Task: estimate the r2SCAN+rVV10 result for a surface Hf atom (bonded to 3 O, 4 F and H; 2.2 Å below the adsorbate-free surface's top heavy atom) beside intact adsorbed ZnEt2 on fluorinated monoclinic HfO2(-111), with 18.3 F per nm² (coverage 0.76 per nm²) (remark: the surface is metastable, as it has a lower form; a bond of the surface opens).
Answer: distance from Hf to its nearest bonded O neighbour 1.96 Å, longest Hf-O bond distance 2.25 Å, distance from Hf to its nearest bonded F neighbour 2.03 Å, longest Hf-F bond distance 2.37 Å and d(Hf–H) 2.31 Å